Simulation summary

amorphous oxide of In and Zn in the atomic ratio 5:1, O atom (neighbours Zn at 2.05 Å (which has 5 O), In at 2.14 Å (5 O), In at 2.17 Å (6 O), In at 2.17 Å (5 O); 3.39 Å from the defect) at an O vacancy (charge +2; the missing O was bonded to 3 In and 1 Zn; nearest metals Zn at 1.3 Å, In at 2.3 Å, In at 2.4 Å, In at 2.9 Å and Zn at 3.2 Å), 1 eV broadening, energy scale calibrated to ZnO's measured peak
functional: LAK with a full core hole on r2SCAN geometries
remark: not checked against measurements; a learned potential made the glass; includes a lasting rearrangement of the glass
O K-edge XAS peak cross-section (1st of 3 peaks): 0.76 Mb
O K-edge XAS peak cross-section (peak 2 of 3): 0.99 Mb
O K-edge XANES intensity at the top of peak 3 of 3 (as a cross section): 0.58 Mb

amorphous multicomponent oxide with In, Ga and Zn cations in a mole ratio of 2:1:1, O atom (of a hydroxyl; neighbours Zn at 2.00 Å (which has 4 O), In at 2.26 Å (5 O), In at 2.40 Å (5 O); H at 0.983 Å; 0.98 Å from the defect) at interstitial H (charge +1; as a hydroxyl; nearest metals Zn at 2.6 Å, In at 2.7 Å, In at 3.0 Å, In at 3.0 Å and In at 3.0 Å), 1 eV broadening, energy scale calibrated to ZnO's measured peak
functional: r2SCAN with a full core hole
remark: not checked against measurements; a learned potential made the glass; includes a lasting rearrangement of the glass
O K-edge XAS cross section at the maximum of the sole peak: 1.45 Mb